r2SCAN meta-GGA run on Co-Ir compound CoIr7 (space group Fm-3m) finished: theoretical band gap with SOC = 0.00 eV
r2SCAN meta-GGA run on Ti-Pd-Cu compound Ti2PdCu2 (space group P4/nmm) finished: L* value = 77, a* (CIELAB colour) = -1, yellowness (b*) = 8, CIELAB chroma = 8